DFT results

Sc2MgPd4Ga (R-3m, #166) by r2SCAN -> electrons per atom (filled shells, Ga 4p) 2.6, band centre from the Fermi level (filled shells, Ga 4p) -2.97 eV
Ba2YInTe5 (Cmc2_1, #36) by r²SCAN+rVV10 -> electrons per atom (filled shells, Te 5s) 1.8, band centre from the valence band top (filled shells, Te 5s) -10.19 eV, electrons per atom (filled shells, Te 5p) 4.9, band centre from the valence band top (filled shells, Te 5p) -1.71 eV
Sr3Y3MgTe8 (R-3m, #166) by r²SCAN+rVV10 -> electrons per atom (filled shells, Y 4d) 1.9, electrons per atom (filled shells, Te 5s) 1.8, band centre from the Fermi level (filled shells, Te 5s) -11.89 eV, electrons per atom (filled shells, Te 5p) 5.0, band centre from the Fermi level (filled shells, Te 5p) -3.51 eV
FePt6Zn5 (Immm) by r2SCAN -> electrons per atom (filled shells, Fe 3d) 6.4, band centre from the Fermi level (filled shells, Fe 3d) -3.97 eV, electrons per atom (filled shells, Pt 5d) 9.3, band centre from the Fermi level (filled shells, Pt 5d) -3.52 eV, electrons per atom (filled shells, Zn 3d) 10, band centre from the Fermi level (filled shells, Zn 3d) -7.46 eV